{"compound": "Ga2Si2O7", "space_group": "C2/m", "method": "DFT-HSE06", "atomic volume [Å³ per atom]": 10.4}
{"compound": "ordered Ga₀.₇₅Al₀.₂₅P₀.₇₅As₀.₂₅", "space_group": "Pmm2", "method": "DFT-HSE06", "atomic volume [Å³ per atom]": 21.0}